{"compound": "intermetallic Mg4AgIn5", "space_group": "P4/mmm, no. 123", "method": "DFT (PBEsol)", "average DOS within approximately ±0.2 eV of the Fermi level [states/eV per atom]": 0.342, "Hill shear modulus [GPa]": 13.71, "Young's modulus (Voigt–Reuss–Hill average) [GPa]": 37.62, "second-order elastic constant C11 [GPa]": 76.87, "second-order elastic constant C12 [GPa]": 27.92, "second-order elastic constant C13 [GPa]": 37.77}
{"compound": "intermetallic MgAu8Ga2", "space_group": "C2/m, no. 12", "system": "(110) face, film 7.7 angstroms in thickness", "method": "DFT (r2SCAN)", "average DOS within approximately ±0.2 eV of the Fermi level [states/eV per atom]": 0.239}
{"compound": "Sb5Se5S2", "space_group": "C2/m", "system": "(100) surface, 6.6 Å film", "method": "BEEF-vdW", "remark": "doubtful", "average DOS within approximately ±0.2 eV of the Fermi level [states/eV per atom]": 0.261}
{"compound": "MgLa4Cu", "space_group": "P4/mmm", "system": "(101) surface, 10.6 Å film", "method": "r2SCAN+SOC", "average DOS within approximately ±0.2 eV of the Fermi level [states/eV per atom]": 1.155}
{"compound": "PdSn", "space_group": "Pnma", "system": "(110) surface, 9.9 Å film", "method": "r2SCAN+SOC", "remark": "doubtful", "average DOS within approximately ±0.2 eV of the Fermi level [states/eV per atom]": 0.332}
{"compound": "titanium tantalum tungsten nitride TiTa2WN4", "space_group": "P3m1, no. 156", "method": "v2-sregTM", "average DOS within approximately ±0.2 eV of the Fermi level [states/eV per atom]": 0.253}
{"compound": "FeCoPt2", "space_group": "I4/mmm", "method": "DFT (PBEsol)", "average DOS within approximately ±0.2 eV of the Fermi level [states/eV per atom]": 0.696, "mean Fermi velocity ⟨vF⟩ [10⁵ m/s]": 3.896, "spin polarisation in the vicinity of the Fermi level [%]": -42.20, "Hill shear modulus [GPa]": 118.4, "Young's modulus (Voigt–Reuss–Hill average) [GPa]": 305.6, "second-order elastic constant C11 [GPa]": 352.9}
{"compound": "intermetallic Y5Pd4In", "space_group": "P4/mmm, no. 123", "method": "rMS-RPBEl", "average DOS within approximately ±0.2 eV of the Fermi level [states/eV per atom]": 0.553}
{"compound": "strontium calcium silicide SrCaSi4", "space_group": "I-4m2, no. 119", "system": "(100) face, film 8.6 angstroms in thickness", "method": "DFT (r2SCAN)", "average DOS within approximately ±0.2 eV of the Fermi level [states/eV per atom]": 0.326}
{"compound": "WSb2S", "space_group": "C2/m, no. 12", "system": "(110) face, film 15.6 angstroms in thickness", "method": "DFT (r2SCAN)", "average DOS within approximately ±0.2 eV of the Fermi level [states/eV per atom]": 0.247}
{"compound": "Y3Ni2Zn", "space_group": "P4/mmm", "system": "(101) surface, 12.9 Å film", "method": "rVV10", "average DOS within approximately ±0.2 eV of the Fermi level [states/eV per atom]": 0.758}
{"compound": "intermetallic BaPd2Au", "space_group": "R-3m, no. 166", "system": "(11-20) face, film 9.2 angstroms in thickness", "method": "hybrid DFT (HSE06)", "average DOS within approximately ±0.2 eV of the Fermi level [states/eV per atom]": 0.278}
{"compound": "Ca2Ir2In", "system": "(100) film, about 10 Å thick (on the ordered crystal's own axes), with Ba for the outermost Ca", "method": "GAM", "average DOS within approximately ±0.2 eV of the Fermi level [states/eV per atom]": 0.619}
{"compound": "intermetallic CaMgAu2", "system": "(10-10) slab, ~9 Å thick, indexed on the ordered crystal's axes, outermost Au replaced by Cu", "method": "DFT (PBEsol)", "average DOS within approximately ±0.2 eV of the Fermi level [states/eV per atom]": 0.453}
{"compound": "Ge2SbTe4", "space_group": "C2/m", "system": "(110) surface, 3.9 Å film", "method": "DFT-LDA", "average DOS within approximately ±0.2 eV of the Fermi level [states/eV per atom]": 0.588}
{"compound": "Cu5Al2Si", "space_group": "I4/mmm", "system": "(100) surface, 5.6 Å film", "method": "hybrid DFT (HSE06)", "average DOS within approximately ±0.2 eV of the Fermi level [states/eV per atom]": 0.278}
{"compound": "FeRh2Sn", "space_group": "I4/mmm", "system": "(100) surface, 6.1 Å film", "method": "hybrid DFT (HSE06)", "average DOS within approximately ±0.2 eV of the Fermi level [states/eV per atom]": 0.377, "spin polarisation in the vicinity of the Fermi level [%]": -7.20, "largest atomic spin magnetic moment [Bohr magnetons]": 3.670}
{"compound": "Au5Cu", "system": "(010) film, about 8 Å thick ({11-20} on the underlying hexagonal axes), with Pd for the outermost Au", "method": "DFT (PBEsol)", "average DOS within approximately ±0.2 eV of the Fermi level [states/eV per atom]": 0.438}
{"compound": "Au5Ag2Cu", "space_group": "I4/mmm", "system": "(100) surface, 4.0 Å film", "method": "HISS", "average DOS within approximately ±0.2 eV of the Fermi level [states/eV per atom]": 0.242}
{"compound": "intermetallic Fe6PtPdNi2", "space_group": "P4mm, no. 99", "system": "(110) face, film 5.6 angstroms in thickness", "method": "AM05", "average DOS within approximately ±0.2 eV of the Fermi level [states/eV per atom]": 0.914, "largest atomic spin magnetic moment [Bohr magnetons]": 3.175}
{"compound": "intermetallic YTiNbIr2", "space_group": "I-4m2, no. 119", "system": "(100) face, film 8.6 angstroms in thickness", "method": "DFT (r2SCAN)", "average DOS within approximately ±0.2 eV of the Fermi level [states/eV per atom]": 0.971}
{"compound": "Mg2PtSn", "space_group": "P4/mmm", "system": "(110) surface, 4.4 Å film", "method": "vdW-DF2", "remark": "doubtful", "average DOS within approximately ±0.2 eV of the Fermi level [states/eV per atom]": 0.422}
{"compound": "intermetallic Ti4Co3Pd", "space_group": "R-3m, no. 166", "system": "(11-20) face, film 10.6 angstroms in thickness", "method": "DFT (r2SCAN)", "remark": "doubtful", "average DOS within approximately ±0.2 eV of the Fermi level [states/eV per atom]": 0.807, "spin polarisation in the vicinity of the Fermi level [%]": 7.24, "largest atomic spin magnetic moment [Bohr magnetons]": 1.564}
{"compound": "TaMoS2Se2", "space_group": "Pmc2_1, no. 26", "system": "isolated sheet, 4 monolayers", "method": "HSE06+D3(BJ)", "average DOS within approximately ±0.2 eV of the Fermi level [states/eV per atom]": 0.315}